Task: estimate the r²SCAN result for YSc₂Rh₄Zn (R-3m).
Answer: field gradient Vzz (Zn) -1.16 ×10²¹ V/m², field gradient's asymmetry (Zn) 0.00, quadrupole coupling size (Zn) 3.44 MHz and highest NQR line (Zn) 1.03 MHz

Q: What does HSE06 give for KLiAgF₆ (C2)?
A: The calculated least direct gap is 2.26 eV.

Q: What does r2SCAN+rVV10 give for Ca₂CeThAs₄ (P2/m)?
A: The formation energy is -1.55 eV/atom.

Task: estimate the r²SCAN result for Sc₂Rh₃In (P-3m1).
Answer: mean Bader charge (Sc) 1.59 e, mean Bader charge (Rh) -1.20 e and mean Bader charge (In) 0.40 e